Ta2ReB2 in Pmmn / DFT-PBEsol / net magnetic moment: 0.0 μB/atom
monoclinic wolframite NbO$_{4}$Sc / DFT (r2SCAN) / formation energy: -3.4 eV/atom
monoclinic NiO$_{7}$W$_{2}$ in P2/c / r2SCAN+U+rVV10 / largest atomic moment: 1.70 μB / magnetisation: 0.00 T / lead of parallel spins over the best other order: -6 meV per magnetic atom
orthorhombic F$_{4}$InSc in Cmcm / DFT (r2SCAN) / volume: 17 Å³/atom
tetragonal Au$_{6}$PdTl(001) surface in I4/mmm, slab: large / DFT (r2SCAN) / adsorption energy of H by r2SCAN: 0.05 eV / adsorption energy of O by r2SCAN: 1.52 eV / adsorption energy of H less that of O by r2SCAN: -1.47 eV
monoclinic AgCuMgSiTe$_{4}$ in Pc / r2SCAN+rVV10, without spin-orbit coupling, over all directions / mean electron effective mass: 0.52 m_e
monoclinic CoIr$_{3}$W$_{2}$ in P2$_{1}$/m / DFT (r2SCAN) / net magnetic moment: 0.0 μB/atom
rhombohedral GeLa$_{2}$O$_{12}$Sc$_{2}$SiSr$_{2}$(10-17) surface in R3 / DFT (r2SCAN) / surface energy: 1.2 J/m2
hexagonal Al$_{2}$N$_{6}$W$_{3}$ in P6$_{3}$/mcm / DFT (r2SCAN) / formation energy: -1.0 eV/atom
monoclinic N$_{7}$O$_{4}$Si$_{9}$(001) surface in P2$_{1}$ / DFT (r2SCAN) / ionization energy: 5.2 eV
triclinic Cu$_{2}$Ge$_{3}$I$_{12}$Zn$_{2}$ in P-1 / DD-r2SCANH with spin-orbit coupling / excess of the least direct gap over the band gap by DD-r2SCANH: 0.00 eV
orthorhombic Cs$_{2}$NiO$_{4}$ in Pnma / DFT (r2SCAN) / bulk modulus: 26 GPa